NiSiP2 [P3m1] was studied in HSE06, where its calculated energy gap equals 0.00 eV. The (0001) face of AuBi2Pd3Sb6 [R-3] (11.1 Å thick film) was studied in PET-OMat-S (machine-learned potential), where its E_surf equals 0.61 J/m2. Within rev-vdW-DF2, C_i⁰ in CN2NbTi2 [I4/mmm] (30-atom cell, chemical potentials of the pure elements) (remark: doubtful: it includes the strain energy of another functional's geometry) is found to have a formation energy of 5.02 eV. Within r2SCAN-L, Se_Ta in β-NOTa [P2_1/c] (1 in every 8 substituted) is found to have a net spin magnetization integrated over the cell of 1 μ_B and a highest spin magnetic moment among all atomic sites of 0.389 μ_B. The (100) face of CoPt2W [I4/mmm] (7.5 Å thick film) was studied in HSE03, where its electron work function equals 5.14 eV. Within optB88-vdW, Ca2In7La4SnSr2 [Cm] (middle impurity pair) (remark: doubtful: it includes the strain energy of another functional's geometry) is found to have a binding energy Eb of the defect pair (negative for attraction) of 0.080 eV. Ti_Sc (8-fold site) in GaSc3Zn2 [P-3m1] (1 in every 18 substituted) was studied in r2SCAN+D3(BJ), where its substitution energy equals 0.63 eV. The (100) face of N3Sc2Y [Pmmn] (8.1 Å thick film) was studied in HSE06, where its EA equals 2.44 eV. Within HSEsol, H_i⁰ in GaSi2Y2 [P4/mbm] (periodic cell with 30 atoms) is found to have an electronic density of states near the Fermi level (within about 0.4 eV) of 0.300 states/eV per atom. Within AM05, the (010) surface of La2NiAu2 [C2/m] (8.0 Å film) is found to have an electronic density of states near the Fermi level (within about 0.2 eV) of 0.681 states/eV per atom. The (001) surface of KSmF4 [Pnma] (7.7 Å film) was studied in r2SCAN+SOC, where its calculated energy gap equals 1.12 eV. Within HISS, La substituting for Sr in SrFeB [P4/nmm] (1 in 8) (remark: doubtful: the cell isn't fully relaxed) is found to have an electronic density of states near the Fermi level (within about 0.4 eV) of 0.383 states/eV per atom, a spin polarisation in the vicinity of the Fermi level of 12.01 %, a net spin magnetization integrated over the cell of 12.58 μ_B and a highest spin magnetic moment among all atomic sites of 1.824 μ_B. Within LDA, the (100) surface of O'3-NaNiO2 [C2/m] (5.0 Å film) is found to have a net spin moment of 0.25 μ_B/atom. The (100) face of AuBaSiZn2 [I4mm] (8.8 Å thick film) was studied in HSE06, where its calculated energy gap equals 0.00 eV. The (100) face of Cu2GeMgSe4 [I-42m] (8.6 Å thick film) was studied in HSE06, where its mean NN distance equals 2.342 Å, its distance between the top and bottom atomic planes of the slab equals 8.766 Å and its closest atom–atom distance equals 2.251 Å. Within GAM, the (001) face of AlFe2 [I4_1/amd] (5.6 Å thick film) is found to have an electron work function of 4.29 eV.